Computed values

We ran r2SCAN on an O atom (bonded to 3 In and 1 Zn at 2.05 to 2.23 Å) in amorphous InGaZnO_x (In/Ga/Zn molar ratio 2/1/1) (defect-free, quenched sample 8) (remark: such values missed their lab check; a learned potential made the glass) and found that its C_Q (e²qQ/h) of ¹⁷O is -2.05 MHz and its EFG asymmetry parameter η is 0.60.

When an O atom (bonded to 2 In and 1 Zn; 3.94 Å from the defect) at an O vacancy (charge +2; the missing O was bonded to 3 Ga; nearest metals Ga at 1.6 Å, Ga at 2.1 Å, Ga at 2.7 Å, Ga at 2.7 Å and In at 3.2 Å) in InGaZnO4 quenched into the amorphous state at 3 K ps⁻¹ is calculated with r2SCAN (remark: such values missed their lab check; a learned potential made the glass; includes a lasting rearrangement of the glass), the C_Q (e²qQ/h) of ¹⁷O is 6.20 MHz and the EFG asymmetry parameter η is 0.30.

We ran r2SCAN on an O atom (bonded to 2 In and 1 Ga; 3.66 Å from the defect) at an O vacancy (charge 0; the missing O was bonded to 2 In and 2 Ga; nearest metals In at 1.9 Å, Ga at 1.9 Å, Ga at 2.4 Å, In at 2.4 Å and In at 3.6 Å) in amorphous InGaZnO_x (In/Ga/Zn molar ratio 2/3/1) (remark: such values missed their lab check; a learned potential made the glass) and found that its C_Q (e²qQ/h) of ¹⁷O is 6.34 MHz and its EFG asymmetry parameter η is 0.37.

When an O atom (bonded to 2 In and 1 Ga; 3.13 Å from the defect) at an O vacancy holding one H (charge -1; as H on metal; the missing O was bonded to 2 In and 2 Ga; nearest metals Ga at 2.3 Å, In at 2.3 Å, Ga at 2.5 Å, In at 2.7 Å and Ga at 2.8 Å) in amorphous InGaO_x (In/Ga = 1/1) is calculated with HSE06 on r2SCAN geometries (remark: such values missed their lab check; a learned potential made the glass; it may ionize in a larger cell; metals trap two of the electrons, and in HSE06 such forms are almost never as stable as charge +1), the C_Q (e²qQ/h) of ¹⁷O is 6.43 MHz.

When an O atom (bonded to 3 In and 1 Zn; 3.44 Å from the defect) at an O vacancy (charge 0; the missing O was bonded to 4 In; nearest metals In at 1.4 Å, In at 2.0 Å, In at 2.4 Å, In at 2.8 Å and Zn at 3.7 Å) in amorphous InZnO_x (In/Zn = 2/1) is calculated with LAK on r2SCAN geometries (remark: such values missed their lab check; a learned potential made the glass), the C_Q (e²qQ/h) of ¹⁷O is -1.59 MHz.

We ran HSE06 on r2SCAN geometries on an O atom (bonded to 2 Ga and 1 Zn; 2.88 Å from the defect) at interstitial H (charge -1; as H on metal; nearest metals Ga at 1.6 Å, Zn at 2.4 Å, Ga at 2.8 Å, Zn at 2.9 Å and Ga at 3.0 Å) in amorphous InGaZnO_x (In/Ga/Zn molar ratio 1/4/1) (remark: such values missed their lab check; a learned potential made the glass; usually not the lowest form at this charge) and found that its C_Q (e²qQ/h) of ¹⁷O is 5.40 MHz.

We ran LAK on r2SCAN geometries on an O atom (bonded to 3 In and 1 Zn; 3.93 Å from the defect) at interstitial H (charge -1; as a hydroxyl; nearest metals Zn at 2.5 Å, In at 2.6 Å, In at 2.9 Å, In at 2.9 Å and In at 3.0 Å) in amorphous InZnO_x (In/Zn = 5/1) (remark: such values missed their lab check; a learned potential made the glass; it may ionize in a larger cell; metals trap two of the electrons, and in HSE06 such forms are almost never as stable as charge +1) and found that its C_Q (e²qQ/h) of ¹⁷O is 2.55 MHz.

We ran r2SCAN on an O atom (bonded to 2 Ga and 2 Zn at 1.85 to 2.15 Å) (the lower in coupling of 2 such) in amorphous GaZnO_x (Ga/Zn = 1/1) (defect-free, quenched sample 3) (remark: such values missed their lab check; a learned potential made the glass) and found that its C_Q (e²qQ/h) of ¹⁷O is -2.74 MHz and its EFG asymmetry parameter η is 0.27.

We ran r2SCAN on an O atom (bonded to 4 Zn; 3.92 Å from the defect) at interstitial H (charge -1; as a hydroxyl; nearest metals Zn at 2.4 Å, Zn at 2.7 Å, Zn at 2.7 Å, In at 2.8 Å and In at 2.9 Å) in amorphous In-Zn oxide (In:Zn = 1:3) (remark: such values missed their lab check; a learned potential made the glass; it may ionize in a larger cell; metals trap two of the electrons, and in HSE06 such forms are almost never as stable as charge +1; includes a lasting rearrangement of the glass) and found that its C_Q (e²qQ/h) of ¹⁷O is 1.58 MHz and its EFG asymmetry parameter η is 0.41.

When an O atom (bonded to 3 Zn; to 4 Zn without the defect; 2.67 Å from the defect) at an O vacancy holding one H (charge +1; as H on metal; the missing O was bonded to 4 Zn; nearest metals Zn at 1.9 Å, Zn at 2.0 Å, Zn at 2.0 Å, Zn at 2.4 Å and Zn at 3.1 Å) in amorphous GaZnO_x (Ga/Zn = 1/5) is calculated with r2SCAN (remark: such values missed their lab check; a learned potential made the glass), the C_Q (e²qQ/h) of ¹⁷O is 2.87 MHz and the EFG asymmetry parameter η is 0.53.

We ran r2SCAN on an O atom (bonded to 2 In and 1 Ga; 3.13 Å from the defect) at an O vacancy holding one H (charge -1; as H on metal; the missing O was bonded to 4 In; nearest metals In at 1.8 Å, In at 2.1 Å, In at 2.5 Å, In at 2.5 Å and Ga at 3.4 Å) in amorphous InGaZnO_x (In/Ga/Zn molar ratio 4/1/1) (remark: such values missed their lab check; a learned potential made the glass; it may ionize in a larger cell; metals trap two of the electrons, and in HSE06 such forms are almost never as stable as charge +1) and found that its C_Q (e²qQ/h) of ¹⁷O is 4.94 MHz and its EFG asymmetry parameter η is 0.43.

When an O atom (bonded to 2 Ga and 1 Zn; 2.78 Å from the defect) at an O vacancy holding two H (charge +2; as one H on metal and a hydroxyl; the missing O was bonded to 2 Ga and 1 Zn; nearest metals Zn at 1.7 Å, Ga at 1.8 Å, Ga at 3.1 Å, Ga at 3.3 Å and Ga at 3.3 Å) in amorphous Ga-Zn oxide (Ga:Zn = 2:1) is calculated with HSE06 on r2SCAN geometries (remark: such values missed their lab check; a learned potential made the glass; includes a lasting rearrangement of the glass), the C_Q (e²qQ/h) of ¹⁷O is 6.06 MHz.

We ran LAK on r2SCAN geometries on an O atom (bonded to 2 In and 1 Zn; 3.03 Å from the defect) at an O vacancy (charge 0; the missing O was bonded to 2 In and 2 Zn; nearest metals In at 1.2 Å, Zn at 2.0 Å, In at 2.5 Å, Zn at 2.7 Å and Zn at 3.6 Å) in amorphous InZnO_x (In/Zn = 1/5) (remark: such values missed their lab check; a learned potential made the glass) and found that its C_Q (e²qQ/h) of ¹⁷O is 4.10 MHz.

We ran r2SCAN on an O atom (bonded to 3 Ga at 1.88 to 1.96 Å) in amorphous InGaZnO_x (In/Ga/Zn molar ratio 3/2/1) (defect-free, quenched sample 6) (remark: such values missed their lab check; a learned potential made the glass) and found that its C_Q (e²qQ/h) of ¹⁷O is 6.12 MHz and its EFG asymmetry parameter η is 0.19.

When an O atom (bonded to 3 In; 3.89 Å from the defect) at interstitial H (charge +1; as a hydroxyl; nearest metals Zn at 2.3 Å, Zn at 2.4 Å, Ga at 2.8 Å, Zn at 3.1 Å and Ga at 3.2 Å) in amorphous InGaZnO_x (In/Ga/Zn molar ratio 1/1/2) is calculated with LAK on r2SCAN geometries (remark: such values missed their lab check; a learned potential made the glass), the C_Q (e²qQ/h) of ¹⁷O is 4.16 MHz.

When an O atom (neighbours Ga at 1.88 Å (which has 4 O), In at 2.09 Å (5 O), In at 2.13 Å (5 O); 2.59 Å from the defect) at an O vacancy (charge +2; the missing O was bonded to 4 In; nearest metals In at 2.1 Å, In at 2.2 Å, In at 2.4 Å, In at 2.7 Å and In at 3.2 Å) in amorphous InGaO_x (In/Ga = 2/1) is calculated with HSE06 on r2SCAN geometries (remark: such values missed their lab check; a learned potential made the glass), the C_Q (e²qQ/h) of ¹⁷O is 5.22 MHz and the EFG asymmetry parameter η is 0.20.